PBE+U gives Ba4La2Fe7O15 (space group Cmmm) a unit-cell parameter a of 4.081 angstrom, a unit-cell edge length b of 51.50 angstrom and a length of lattice vector c of 3.975 angstrom.

MS2 predicts that Ag3Cl2F (space group I4/mmm) has a volume of 19.2 Å^3/atom.

DFT (PBEsol) gives Na1 Sb1 Se2 (space group R-3m) (lattice fixed to that of NaAsSe2) a G_VRH of 29.89 GPa, a Young's modulus E in the Hill approximation of 77.80 GPa, an elastic stiffness c11 of 116.9 GPa, an elastic stiffness c12 of 42.75 GPa and an elastic stiffness c13 of 47.60 GPa.

DFT (PBEsol) gives AlCoPtNi (space group Pmmm) a unit-cell parameter a of 3.621 angstrom, a unit-cell edge length b of 3.662 angstrom, a length of lattice vector c of 3.704 angstrom, a density of 11.48 g/cm^3, a mean nearest-neighbour distance of 2.575 angstrom and a shortest Al–neighbor distance in the first coordination shell of 2.575 angstrom.